r2SCAN with the coupling to phonons gives In3ZnBa (I4mm) a Sommerfeld coefficient γ in r2SCAN of 5.94 mJ/(mol K²).